First-principles data

crystal, symmetry, system, functional, remark, work function [eV]
CoFe₂(100) surface, #69, 7.0 Å film, PBEsol, -, 4.05
AlCu₂Ni(110) surface, #216, 6.0 Å film, PBE, -, 4.81
MnCrTe₂(112̄0) surface, #164, 8.2 Å film, PBEsol, -, 4.33
WAs, P63mc, "(10-10) surface, 5.2 Å film", revPBE, -, 4.63
MgAu, -, "thin (110)-oriented layer, about 9 Å thick, with Ag for the outermost Au", PBE, -, 3.77
TaSiAs(100) surface, #129, 7.0 Å film, r²SCAN+rVV10, -, 4.55
AgTi(110) surface, #129, 6.0 Å film, r²SCAN, -, 4.05
MnFe, P4/mmm, "(110) surface, 6.9 Å film", PBE, doubtful, 3.93